DFT results

Within PET-OMat-S (machine-learned potential), NbMoPt4 [Pmmm] is found to have a bulk elastic modulus of 243 GPa. Within MACE-MPA-0 (machine-learned potential), Ti4Co2Al5 [P2/m] is found to have a Hill shear modulus of 56.52 GPa, an E_VRH of 146.8 GPa, a ν (Hill average) of 0.299, a polycrystalline P-wave velocity of 6.663 km s⁻¹, a transverse sound velocity v_t of the polycrystalline aggregate of 3.568 km s⁻¹ and a Θ_D (elastic) of 479.9 K.